Calculated properties

Crystal; System; Method; Remark; Mean reaction energy (from zero up to this coverage) [eV]
diamond(100)-(2×1), with one H on each dimer atom, after adsorbing 1.0 O per nm²; reaction H2O(g) → O(surface) + H2(g), 1.01 nm² surface cell; RPBE//r2SCAN+rVV10; "r2SCAN+rVV10 missed its lab check on metals; a rebuilt layer, which a real surface needn't reach"; 1.26